First-principles data

| formula | theory | result |
|---|---|---|
| H3CO-Si-CH2-Si(O)-Br dimer configuration (ε = +1%) | Quantum ESPRESSO (PBE, equivalent core) | 2p core-level shift (CLS) of the left silicon atom 1.01 eV; Si 2p binding energy shift of the right atom 1.56 eV |
| ClSi–SiCl dimer structure (ε = +1%) | VASP (PBE, half hole) | 2p core-level shift (CLS) of the left silicon atom 0.75 eV; Si 2p binding energy shift of the right atom 0.75 eV |
| Cl–Si–Si–CH3 dimers at +1% strain | r2SCAN ΔSCF with a full core hole | 2p core-level shift (CLS) of the left silicon atom 0.82 eV |
| Si–Si dimer with H3CO– on the left atom and –NH2 on the right under +1% applied strain | Quantum ESPRESSO (PBE, equivalent core) | 2p core-level shift (CLS) of the left silicon atom 0.85 eV; Si 2p binding energy shift of the right atom 0.61 eV |
| CH2-bridged dimer H3C–Si(NH)–CH2–Si–H with +1.5% applied strain | Quantum ESPRESSO (PBE, equivalent core) | 2p core-level shift (CLS) of the left silicon atom 0.87 eV; Si 2p binding energy shift of the right atom 0.56 eV |
| H2N-Si(NH)-Si-SH dimer structure at ε = +1% | Quantum ESPRESSO (PBE, equivalent core) | 2p core-level shift (CLS) of the left silicon atom 0.75 eV; Si 2p binding energy shift of the right atom 0.43 eV |
| F–Si–NH–Si(NH)–F dimers at −1% strain | VASP (PBE, half hole) | 2p core-level shift (CLS) of the left silicon atom 1.77 eV |
| surface with H–Si(O)–Si–Cl dimers under +1.5% strain | Quantum ESPRESSO (PBE, equivalent core) | 2p core-level shift (CLS) of the left silicon atom 0.48 eV; Si 2p binding energy shift of the right atom 0.56 eV |